Computed values

1. tetragonal ordered W0.5Mo0.5Si (space group P4mm, #99), (110)-oriented surface, 11.2 Å film: HSE06 hybrid DFT calculated E_g 0.00 eV
2. tetragonal intermetallic ZrNi2Al5 (space group I4/mmm, #139), Hf dopant on a Zr site, 1 in 5: optB86b-vdW (remark: doubtful: it includes the strain energy of another functional's geometry) ΔE_sub 0.41 eV